Calculations on Ag2SiSe3 [Cmc21] with r2SCAN yield a bulk modulus of 48 GPa. Calculations on monoclinic Co<sub>4</sub>Mn<sub>4</sub>GeSi<sub>3</sub> [Pm, no. 6] with r2SCAN yield a bulk modulus of 167 GPa. With r2SCAN, we obtain for Hf10Ga3Sb3 [Fmm2] a bulk modulus of 129 GPa. With r2SCAN+U, we obtain for cubic ScFeCa<sub>3</sub>Si<sub>3</sub>O<sub>12</sub> [Ia-3, no. 206] a bulk modulus of 149 GPa. Calculations on rhombohedral BiSr<sub>3</sub>O<sub>6</sub> [R-3, no. 148] with r2SCAN yield a bulk modulus of 84 GPa. With r2SCAN, we obtain for orthorhombic SrSnO3 [Pnma] a bulk modulus of 162 GPa. With r2SCAN, we obtain for Y8GaAl7O24 [P-1] a bulk modulus of 209 GPa. Calculations on orthorhombic VHf<sub>16</sub>Sc<sub>7</sub>N<sub>16</sub> [Fmmm, no. 69] with r2SCAN yield a bulk modulus of 179 GPa. Calculations on RbYS2 [R-3m] with r2SCAN yield a bulk modulus of 46 GPa. With r2SCAN, we obtain for orthorhombic Bi<sub>4</sub>CaO<sub>9</sub> [Cmc2<sub>1</sub>, no. 36] a bulk modulus of 68 GPa. With r2SCAN+rVV10, we obtain for spinel CdIn2Se4 [Fd-3m] a bulk modulus of 63 GPa. With r2SCAN+rVV10, we obtain for orthorhombic Pt<sub>3</sub>La<sub>4</sub>Te [Cmcm, no. 63] a bulk modulus of 77 GPa.